When CaMg2AsP [Pnma] is calculated with HSE06, the complexity factor of the holes in HSE06 is 3.3, the hole mass in HSE06, in the lightest direction is 0.33 mₑ, the hole mass in HSE06, in the heaviest direction is 4.66 mₑ, the least vertical distance from the holes' band to the next, near its edge, in HSE06 is 0.00 eV, the assured complexity factor of the holes in HSE06 is 3.3 and the assured density-of-states mass of the holes in HSE06 is 1.82 mₑ.
We ran HSE06 on orthorhombic Mg$_{23}$ZnSb$_{4}$As$_{4}$N$_{8}$ [Pmm2] and found that its complexity factor of the holes in HSE06 is 1.3, its hole mass in HSE06, in the lightest direction is 0.13 mₑ, its hole mass in HSE06, in the heaviest direction is 0.72 mₑ, its least vertical distance from the holes' band to the next, near its edge, in HSE06 is 0.07 eV, its assured complexity factor of the holes in HSE06 is 1.3 and its assured density-of-states mass of the holes in HSE06 is 0.34 mₑ.
We ran HSE06 on trigonal CdBeTe$_{2}$ [P3m1] and found that its complexity factor of the holes in HSE06 is 1.8, its hole mass in HSE06, in the lightest direction is 0.24 mₑ, its hole mass in HSE06, in the heaviest direction is 3.41 mₑ, its least vertical distance from the holes' band to the next, near its edge, in HSE06 is 0.51 eV, its assured complexity factor of the holes in HSE06 is 1.8 and its assured density-of-states mass of the holes in HSE06 is 0.51 mₑ.
When Mg₂InPSe₂ [Imm2, orthorhombic] is calculated with HSE06, the complexity factor of the holes in HSE06 is 1.9, the hole mass in HSE06, in the lightest direction is 0.72 mₑ, the hole mass in HSE06, in the heaviest direction is 1.47 mₑ, the least vertical distance from the holes' band to the next, near its edge, in HSE06 is 0.04 eV, the assured complexity factor of the holes in HSE06 is 1.9 and the assured density-of-states mass of the holes in HSE06 is 1.43 mₑ.